First-principles data

As measured, CdTe (zinc blende, F-43m) at ambient pressure has a band gap of 1.5 eV. With HSE03, we obtain for zinc-blende CdTe (F-43m) (at 1.5 GPa) a calculated band gap of 1.39 eV.
In the lab, GaP (F-43m) shows a band gap of 2.3 eV (zinc-blende, indirect). With GW (G₀W₀@PBE), we obtain for gallium(III) phosphide a calculated band gap of 2.06 eV.